First-principles data

| crystal | symmetry | theory | remark | compression modulus [GPa] |
|---|---|---|---|---|
| Mg3Cd2HgSe6 | P3m1 | PET-OMat-S (machine-learned potential) | - | 44 |
| chromium arsenide (CrAs2) | Pnnm | PET-OMat-S (machine-learned potential) | not the ground state | 110 |
| Nb3VAu2 intermetallic | P1 | PET-MAD-S 1.6 (machine-learned potential) | - | 160 |
| AuPd4NiSn2 intermetallic | Amm2 | SevenNet-0 (machine-learned potential) | - | 140 |